Computed values

When NaAlTi3O8 [Cm] is calculated with r2SCAN, the shear modulus is 87 GPa and the Young's modulus is 227 GPa.

When CoNiAs2 [P-3m1] is calculated with PBEsol, the shear modulus is 63 GPa and the Young's modulus is 169 GPa.

We ran r2SCAN+rVV10 on ThB12 [Fm-3m] and found that its shear modulus is 221 GPa and its Young's modulus is 506 GPa.

When Ti6NiC4 [C2/m] is calculated with r2SCAN, the shear modulus is 82 GPa and the Young's modulus is 209 GPa.